Simulation summary

r2SCAN+rVV10 shifted to the HSE06 gap gives Rb3LaCe2Te6 (C2/m) a long-wavelength limit of the optical refractive index n<sub>∞</sub> of 2.23, a high-frequency dielectric constant of 4.95, a real refractive index (589 nm) of 2.34, a long-wavelength Δn of 0.117, a refractive-index anisotropy at 589 nm of 0.152 and a photon energy hν at the 1 per micron onset of direct absorption of 3.59 eV.
r2SCAN shifted to the HSE06 gap + spin-orbit coupling gives monoclinic Bi<sub>2</sub>SnS<sub>4</sub> (C2/m) a long-wavelength limit of the optical refractive index n<sub>∞</sub> of 3.90, a high-frequency dielectric constant of 15.2, a real refractive index (589 nm) of 3.98, a long-wavelength Δn of 0.362, a refractive-index anisotropy at 589 nm of 0.580 and a photon energy hν at the 1 per micron onset of direct absorption of 0.64 eV.